At the PBE level, Cs2PbGeBr6 (space group I4/m) (remark: doubtful: the cell and its end members may not have kept one structure) shows an E_mix (ref. CsPbBr3 and CsGeBr3, both I4/mcm) of 4.273 meV per atom.